{"formula": "tetragonal Ba3SiO5", "sg": "I4/mcm", "case": "Cd substituting for Si (CdSi), substituted fraction x = 1/4", "xc": "DFT-PBEsol", "ΔE_sub [eV]": 10.10}
{"formula": "γ-VH2", "case": "Mo substituting for vanadium (Mo_V), substituted fraction x = 1/16", "xc": "TM", "remark": "doubtful: it includes the strain energy of another functional's geometry", "ΔE_sub [eV]": 0.87}